{"formula": "CaPt4Ga2", "sg": "P42/mnm", "xc": "DFT (r2SCAN)", "avg. Bader vol. (Ca) [Å³]": 13.2, "avg. Bader vol. (Pt) [Å³]": 20.5, "avg. Bader vol. (Ga) [Å³]": 12.6}
{"formula": "BiSnSe3", "sg": "P21/m", "xc": "r2SCAN+rVV10", "avg. Bader vol. (Bi) [Å³]": 24.4, "avg. Bader vol. (Sn) [Å³]": 19.7, "avg. Bader vol. (Se) [Å³]": 33.0}
{"formula": "Sc6As2SeS3", "sg": "C2/m", "xc": "DFT (r2SCAN)", "avg. Bader vol. (Sc) [Å³]": 11.0, "avg. Bader vol. (As) [Å³]": 28.9, "avg. Bader vol. (Se) [Å³]": 28.5, "avg. Bader vol. (S) [Å³]": 25.6}
{"formula": "CaSbO3", "sg": "R3", "xc": "DFT (r2SCAN)", "avg. Bader vol. (Ca) [Å³]": 12.1, "avg. Bader vol. (Sb) [Å³]": 13.3, "avg. Bader vol. (O) [Å³]": 14.8}
{"formula": "C18H30N4O8S2", "sg": "P-1", "xc": "r2SCAN+rVV10", "avg. Bader vol. (C) [Å³]": 8.1, "avg. Bader vol. (H) [Å³]": 5.9, "avg. Bader vol. (O) [Å³]": 17.4, "avg. Bader vol. (N) [Å³]": 11.9, "avg. Bader vol. (S) [Å³]": 16.6}
{"formula": "KCuTiTeSe2", "sg": "Cmcm", "xc": "r2SCAN+rVV10", "avg. Bader vol. (K) [Å³]": 21.3, "avg. Bader vol. (Cu) [Å³]": 13.8, "avg. Bader vol. (Ti) [Å³]": 10.4, "avg. Bader vol. (Te) [Å³]": 35.2, "avg. Bader vol. (Se) [Å³]": 33.5}
{"formula": "Y3Sc4Rh4", "sg": "Immm", "xc": "DFT (r2SCAN)", "avg. Bader vol. (Y) [Å³]": 16.6, "avg. Bader vol. (Sc) [Å³]": 12.8, "avg. Bader vol. (Rh) [Å³]": 33.6}
{"formula": "La6CoAg2N", "sg": "P21/c", "xc": "DFT (r2SCAN)", "avg. Bader vol. (La) [Å³]": 27.4, "avg. Bader vol. (Co) [Å³]": 24.8, "avg. Bader vol. (Ag) [Å³]": 36.4, "avg. Bader vol. (N) [Å³]": 16.0}
{"formula": "RaCO3", "sg": "Pnma", "xc": "DFT (r2SCAN)", "avg. Bader vol. (Ra) [Å³]": 28.6, "avg. Bader vol. (C) [Å³]": 3.2, "avg. Bader vol. (O) [Å³]": 16.8}
{"formula": "Ti3Rh2Pt2", "sg": "C2/m", "xc": "DFT (r2SCAN)", "avg. Bader vol. (Ti) [Å³]": 9.3, "avg. Bader vol. (Rh) [Å³]": 18.4, "avg. Bader vol. (Pt) [Å³]": 20.3}
{"formula": "RbPaAt6", "sg": "C2/m", "xc": "r2SCAN+rVV10", "avg. Bader vol. (Rb) [Å³]": 33.6, "avg. Bader vol. (Pa) [Å³]": 22.0, "avg. Bader vol. (At) [Å³]": 57.8}
{"formula": "Zr4Nb2Al3C3", "sg": "C2/c", "xc": "DFT (r2SCAN)", "avg. Bader vol. (Zr) [Å³]": 14.2, "avg. Bader vol. (Nb) [Å³]": 15.2, "avg. Bader vol. (Al) [Å³]": 22.8, "avg. Bader vol. (C) [Å³]": 13.2}
{"formula": "MnPt12Zn3", "sg": "P4/mmm", "xc": "DFT (r2SCAN)", "avg. Bader vol. (Mn) [Å³]": 9.5, "avg. Bader vol. (Pt) [Å³]": 16.5, "avg. Bader vol. (Zn) [Å³]": 9.7}
{"formula": "Ba3HfIr2O9", "sg": "P63/mmc", "xc": "DFT (r2SCAN)", "avg. Bader vol. (Ba) [Å³]": 21.6, "avg. Bader vol. (Hf) [Å³]": 9.7, "avg. Bader vol. (Ir) [Å³]": 11.6, "avg. Bader vol. (O) [Å³]": 12.2}
{"formula": "Ba2SnP2", "sg": "P21/c", "xc": "r2SCAN+rVV10", "avg. Bader vol. (Ba) [Å³]": 28.3, "avg. Bader vol. (Sn) [Å³]": 27.7, "avg. Bader vol. (P) [Å³]": 36.5}
{"formula": "Sr4GeTeBr2", "sg": "P2/m", "xc": "r2SCAN+rVV10", "avg. Bader vol. (Sr) [Å³]": 21.8, "avg. Bader vol. (Ge) [Å³]": 50.6, "avg. Bader vol. (Te) [Å³]": 52.7, "avg. Bader vol. (Br) [Å³]": 44.3}
{"formula": "MnCoRh6", "sg": "P4/mmm", "xc": "DFT (r2SCAN)", "avg. Bader vol. (Mn) [Å³]": 9.7, "avg. Bader vol. (Co) [Å³]": 10.1, "avg. Bader vol. (Rh) [Å³]": 14.6}
{"formula": "Ba8Sb5I", "sg": "I-4", "xc": "r2SCAN+rVV10", "avg. Bader vol. (Ba) [Å³]": 30.8, "avg. Bader vol. (Sb) [Å³]": 55.6, "avg. Bader vol. (I) [Å³]": 51.1}
{"formula": "rock-salt EuO", "xc": "DFT (r2SCAN)", "avg. Bader vol. (Eu) [Å³]": 17.9, "avg. Bader vol. (O) [Å³]": 14.2}
{"formula": "La3Ir3Ga2", "sg": "Cmcm", "xc": "DFT (r2SCAN)", "avg. Bader vol. (La) [Å³]": 22.6, "avg. Bader vol. (Ir) [Å³]": 26.6, "avg. Bader vol. (Ga) [Å³]": 15.4}
{"formula": "BaFe2Cl8", "sg": "C2/c", "xc": "r2SCAN+U+rVV10", "avg. Bader vol. (Ba) [Å³]": 26.2, "avg. Bader vol. (Fe) [Å³]": 11.2, "avg. Bader vol. (Cl) [Å³]": 33.9}
{"formula": "spodumene (LiAlSi2O6)", "xc": "DFT (r2SCAN)", "avg. Bader vol. (Li) [Å³]": 3.4, "avg. Bader vol. (Al) [Å³]": 3.2, "avg. Bader vol. (Si) [Å³]": 2.7, "avg. Bader vol. (O) [Å³]": 14.2}
{"formula": "La3CoGa", "sg": "C2/m", "xc": "DFT (r2SCAN)", "avg. Bader vol. (La) [Å³]": 27.4, "avg. Bader vol. (Co) [Å³]": 22.4, "avg. Bader vol. (Ga) [Å³]": 30.5}
{"formula": "ZnBeSe2", "sg": "Pmn21", "xc": "DFT (r2SCAN)", "avg. Bader vol. (Zn) [Å³]": 13.9, "avg. Bader vol. (Be) [Å³]": 2.5, "avg. Bader vol. (Se) [Å³]": 31.5}
{"formula": "HfMnSi", "sg": "Pnma", "xc": "DFT (r2SCAN)", "avg. Bader vol. (Hf) [Å³]": 14.2, "avg. Bader vol. (Mn) [Å³]": 13.5, "avg. Bader vol. (Si) [Å³]": 19.2}
{"formula": "TlCdCo2Cl8", "sg": "P-1", "xc": "r2SCAN+U+rVV10", "avg. Bader vol. (Tl) [Å³]": 31.8, "avg. Bader vol. (Cd) [Å³]": 15.7, "avg. Bader vol. (Co) [Å³]": 12.0, "avg. Bader vol. (Cl) [Å³]": 28.3}
{"formula": "Bi2MoO6", "sg": "Pbca", "xc": "DFT (r2SCAN)", "avg. Bader vol. (Bi) [Å³]": 18.0, "avg. Bader vol. (Mo) [Å³]": 8.5, "avg. Bader vol. (O) [Å³]": 12.7}
{"formula": "Y2Ni16Ga", "sg": "R3m", "xc": "DFT (r2SCAN)", "avg. Bader vol. (Y) [Å³]": 13.9, "avg. Bader vol. (Ni) [Å³]": 12.2, "avg. Bader vol. (Ga) [Å³]": 12.0}
{"formula": "Sr2AgAu3In4", "sg": "P-4m2", "xc": "DFT (r2SCAN)", "avg. Bader vol. (Sr) [Å³]": 20.6, "avg. Bader vol. (Ag) [Å³]": 24.3, "avg. Bader vol. (Au) [Å³]": 30.3, "avg. Bader vol. (In) [Å³]": 23.3}
{"formula": "Pb3SnCl8", "sg": "C2", "xc": "r2SCAN+rVV10", "avg. Bader vol. (Pb) [Å³]": 23.3, "avg. Bader vol. (Sn) [Å³]": 22.1, "avg. Bader vol. (Cl) [Å³]": 30.3}
{"formula": "AmCdBi2", "sg": "I4/mmm", "xc": "r2SCAN+rVV10", "avg. Bader vol. (Am) [Å³]": 24.1, "avg. Bader vol. (Cd) [Å³]": 23.0, "avg. Bader vol. (Bi) [Å³]": 33.2}
{"formula": "ZrAg2Au", "sg": "I-4m2", "xc": "DFT (r2SCAN)", "avg. Bader vol. (Zr) [Å³]": 14.1, "avg. Bader vol. (Ag) [Å³]": 18.3, "avg. Bader vol. (Au) [Å³]": 22.6}